Crystal  Space group  Theory  Energy of formation [eV per atom]  lab value
TaAu₂CuTeSe₃  Cm  DFT (r2SCAN)  -0.41  -
SnIn₂Zn₅Li₄N₈  P4̄2m  hybrid DFT (HSE06)  -0.10  -
Zr₄BN  Imma  DFT (r2SCAN)  -0.91  -
SnMoO2S2  P3m1  r²SCAN+rVV10  -1.36  -
ordered PtSe₀.₅S₀.₅  P4₂/mcm  r²SCAN+rVV10  -0.41  -
Hf₂B₂N  P6̄m2  DFT (r2SCAN)  -1.40  -
tetragonal YC2  I4/mmm  DFT (r2SCAN)  -0.35  formation enthalpy = -26 kcal/mol (298.15 K)
Ru₃Ti₃AsP₂  P3  r²SCAN+rVV10  -1.00  -
Mo₈BS₁₆Br₃  R32  r²SCAN+rVV10  -0.92  -
PtRuP₆  Pn3̄  r²SCAN+rVV10  -0.61  -
Pt₂PdMnO₆  P2/m  r²SCAN+U  -1.00  -
SrAl6  P4/mmm  DFT (r2SCAN)  0.01  -
IrMgSbS₃  P2₁  r²SCAN+rVV10  -0.69  -
InIr₂Dy₂  P4/mbm  DFT (r2SCAN)  -0.80  -
PtOsRe₆  P6̄m2  DFT (PBEsol)  -0.14  -
CaCu2Ga  P63/mmc  DFT (r2SCAN)  -0.30  -
WSeS  P6̄m2  HSE06+D3  -0.75  -
Ta₃SiO₆  R3̄m  DFT (r2SCAN)  -2.60  -
Al₂Ba₃C₃  P6̄2m  vdW-DF3-opt2  0.24  -
MnB  I4₁/amd  DFT (r2SCAN)  -0.46  MnB (Pnma): formation enthalpy = -75.3 kJ/mol (298 K)
CdCsSb  P6₃/mmc  r²SCAN+rVV10  -0.52  -
Re8CuSi5  P4/mmm  DFT (r2SCAN)  -0.15  -
HgMg₅S₆  C2/c  DFT (r2SCAN)  -1.38  -
Cu₈Sr₁₆O₂₃  P1̄  r²SCAN+U  -2.37  -